DFT results

Calculations on O interstitial in an amorphous In-Ga mixed oxide (In:Ga = 1:5 by moles of metal) (site average) with HSE06 (relaxed in HSE06) (remark: a learned potential made the glass; not checked against measurements; it may sooner change its charge at most sites; a lower hop is often missed) yield a lowest single-hop barrier (charge 0, the O-O bond passes to another pair of O) of 1.43 eV.
With HISS, we obtain for oxygen interstitial in melt-quenched amorphous InGaZnO4 (270 K/ps) (site average) (remark: a learned potential made the glass; not checked against measurements; it may sooner change its charge at most sites; a lower hop is often missed) a lowest single-hop barrier (charge 0, the O-O bond passes to another pair of O) of 1.78 eV.